Calculated properties

formula; theory; valence offset (film less substrate) [eV]; conduction offset (film less substrate) [eV]
rock-salt CdO(100)/monoclinic ZrO2(11-1); r²SCAN+rVV10 with HSE06 band edges; 0.440; -3.88
4H-CdBr2(0001) [4H polytype]/cubic ZrO2(111); r²SCAN+rVV10 with HSE06 band edges; -0.0808; -1.19
rock-salt KH(110)/cubic Cu3NbS4(110), fit 2; r²SCAN+rVV10 with HSE06 band edges; 1.58; 3.51
cubic LiBr(110)/cubic Y2O3(110); r²SCAN+rVV10 with HSE06 band edges; 1.56; 2.01
cubic ScF3(100)/tetragonal SnF4(001); r²SCAN+rVV10 with HSE06 band edges; 0.160; 3.41
monoclinic Bi2In4S9(001)/orthorhombic Bi2S3(100); r²SCAN+rVV10 with HSE06 band edges; 0.0723; 0.751
hexagonal ZnO(10-10)/perovskite YScO3(110); r²SCAN+rVV10 with HSE06 band edges; 1.26; -2.52
trigonal MgBr2(0001)/rhombohedral Bi2Te3(0001); r²SCAN+rVV10 with HSE06 band edges; -2.52; 2.68
Pm-3m BaZrO3(100) on F-43m TiCoSb(100), fit 2; r²SCAN+rVV10 with HSE06 band edges; -2.50; 0.782
orthorhombic CaCl2(010)/cubic PbSe(100); r²SCAN+rVV10 with HSE06 band edges; -4.02; 2.72
sillenite Bi12SiO20(100)/cubic KBr(100); r²SCAN+rVV10 with HSE06 band edges; 0.0283; -2.12
tetragonal ZrO2(101)/monoclinic V2O5(001); r²SCAN+rVV10 with HSE06 band edges; 1.47; 4.33
R-3m YOF(01-12) on I4/mmm Bi2O2Se(101), fit 3; r²SCAN+rVV10 with HSE06 band edges; -2.83; 2.88
Fm-3m KI(100) on Pnma BaI2(100); r²SCAN+rVV10 with HSE06 band edges; 0.709; 1.52
monoclinic TaON(100)/hexagonal CdSe(11-20); r²SCAN+rVV10 with HSE06 band edges; -1.27; 0.346
I-42d ZnSiAs2(110) on P-4m2 Si3Ge(112) [diamond structure (110)]; r²SCAN+rVV10 with HSE06 band edges; -0.329; 0.539